Calculated properties

According to PBEsol, Ca2Sn2SbP [P4mm] has a calculated E<sub>g</sub> of 0.00 eV.
At the B3PW91 level, NaLi2Sb [R3m] (on the lattice of NaLi2As) shows a calculated E<sub>g</sub> of 1.16 eV.
At the HSE06 level, Zn<sub>2</sub>MgSe<sub>3</sub> [P31m, trigonal] shows a calculated E<sub>g</sub> of 2.70 eV.
At the rVV10 level, Sn<sub>2</sub>As<sub>2</sub>Te<sub>5</sub> [P-3m1, trigonal] ((0001) in-plane biaxial strain of -1%) shows a calculated E<sub>g</sub> of 0.22 eV.